DFT results

r2SCAN on HSE06 geometries gives a pair made of iron incorporated on the gallium sublattice and nitrogen incorporated on the oxygen sublattice (FeGa–NO) in monoclinic Ga2O3 (charge +1, spin 5/2, on the Ga site with 6 O at a mean 2.00 Å and the O site with 3 Ga at a mean 1.87 Å, about Cs symmetry, nucleus: O with 2 Ga at 1.83 to 1.95 Å and 1 Fe at 1.94 Å, 1.94 Å from the atom with the most spin, mean of 2 alike) a ¹⁷O NQCC of 3.75 MHz and a local spin population from Voronoi analysis of 0.166 electrons.
r2SCAN on HSE06 geometries predicts that a pair made of fluorine incorporated on the oxygen sublattice and fluorine incorporated on the oxygen sublattice (FO–FO) in bixbyite Y2O3 (charge -1, spin 1/2, about C1 symmetry, nucleus: O with 4 Y at 2.22 to 2.28 Å, 3.97 Å from the atom with the most spin) (remark: the sign means little, as η is near 1) has a ¹⁷O NQCC of -0.87 MHz.
r2SCAN on HSE06 geometries predicts that a pair made of magnesium incorporated on the hafnium sublattice and hydrogen in an interstitial position (Mg_Hf–H_i) in ferroelectric orthorhombic HfO2 (charge 0, spin 1/2, about C1 symmetry, nucleus: O with 3 Hf at 2.02 to 2.21 Å, 2.6 Å from the atom with the most spin) (remark: this charge is never the stable one; the electron may be partly the host's own) has a ¹⁷O NQCC of 1.82 MHz and a local spin population from Voronoi analysis of 0.084 electrons.
r2SCAN on HSE06 geometries gives a pair made of hafnium incorporated on the aluminum sublattice and hydrogen in an interstitial position (Hf_Al–H_i) in θ-Al2O3 (charge +1, spin 1/2, on the Al site with 6 O at a mean 1.93 Å, about Cs symmetry, nucleus: O with 3 Al at 1.77 to 1.88 Å, 2.88 Å from the atom with the most spin) (remark: this charge is never the stable one) a ¹⁷O NQCC of 3.26 MHz and a local spin population from Voronoi analysis of 0.049 electrons.
r2SCAN on HSE06 geometries predicts that a pair made of molybdenum incorporated on the indium sublattice and a vacancy on the indium sublattice (MoIn–VIn) in bixbyite In2O3 (space group #206) (charge +1, spin 1/2, on the In site with 6 O at a mean 2.18 Å and the In site with 6 O at a mean 2.19 Å, about C1 symmetry, nucleus: O with 3 In at 2.16 to 2.30 Å, with the most spin) (remark: this charge is never the stable one) has a ¹⁷O NQCC of -12.4 MHz and a local spin population from Voronoi analysis of 0.794 electrons.
r2SCAN on HSE06 geometries gives tellurium incorporated on the oxygen sublattice (TeO) in B4 ZnO (charge +1, spin 1/2, about C1 symmetry, nucleus: O with 4 Zn at 1.94 to 2.00 Å, 3.21 Å from the atom with the most spin) a ¹⁷O NQCC of -1.59 MHz and a local spin population from Voronoi analysis of 0.059 electrons.
r2SCAN on HSE06 geometries predicts that Os on Ti's site in rutile TiO2 (space group P42/mnm) (charge 0, spin 1, about D2h symmetry, nucleus: O with 1 Os at 1.95 Å and 2 Ti at 2.00 Å, 1.95 Å from the atom with the most spin, mean of 2 alike) has a ¹⁷O NQCC of -3.16 MHz and a local spin population from Voronoi analysis of 0.120 electrons.
r2SCAN on HSE06 geometries predicts that osmium incorporated on the titanium sublattice (OsTi) in antiferrodistortive SrTiO3 (charge +3, spin 1/2, about C1 symmetry, nucleus: O with 1 Os at 1.82 Å, 1 Ti at 2.21 Å and 2 Sr at 2.75 to 2.80 Å, 1.82 Å from the atom with the most spin) (remark: some of the distortion may be the host's own) has a ¹⁷O NQCC of -1.23 MHz and a local spin population from Voronoi analysis of -0.022 electrons.
r2SCAN on HSE06 geometries gives a vacancy on the oxygen sublattice (VO) in Ga1 In1 O4 Zn1 (space group #10) (Ga and Zn ordered in rows, charge +1, spin 1/2, on the O site with 3 In and 1 Zn at a mean 2.12 Å, about Cs symmetry, nucleus: O with 2 Ga at 1.90 Å and 1 Zn at 1.94 Å, 3.21 Å from the atom with the most spin) (remark: this charge is never the stable one) a ¹⁷O NQCC of 5.51 MHz and a local spin population from Voronoi analysis of 0.026 electrons.
r2SCAN on HSE06 geometries gives vanadium incorporated on the zirconium sublattice in monoclinic ZrO2 (space group #14) (charge -1, spin 1, about C1 symmetry, nucleus: O with 2 Zr at 2.03 to 2.05 Å and 1 V at 2.05 Å, 2.05 Å from the atom with the most spin) (remark: the sign means little, as η is near 1) a ¹⁷O NQCC of -1.04 MHz.
HSE gives a pair made of scandium incorporated on the hafnium sublattice and a vacancy on the oxygen sublattice (ScHf–VO) in ordered Hf0.5Zr0.5O2 (space group #7) (polar orthorhombic phase, Hf and Zr in alternate (001) planes, charge +2, spin 1/2, on the O site with 2 Hf and 1 Zr at a mean 2.11 Å, about C1 symmetry, nucleus: O with 1 Hf at 2.06 Å, 1 Sc at 2.10 Å and 1 Zr at 2.20 Å, 2.72 Å from the atom with the most spin) (remark: the sign means little, as η is near 1) a ¹⁷O NQCC of 1.05 MHz and an asymmetry of the EFG tensor of 0.99.
r2SCAN on HSE06 geometries predicts that a pair made of sulfur incorporated on the oxygen sublattice and hydrogen in an interstitial position (S_O–H_i) in low quartz (SiO2) (charge 0, spin 1/2, about C1 symmetry, nucleus: O with 2 Si at 1.61 Å, 2.55 Å from the atom with the most spin) (remark: this charge is never the stable one) has a ¹⁷O NQCC of -5.22 MHz and a local spin population from Voronoi analysis of 0.016 electrons.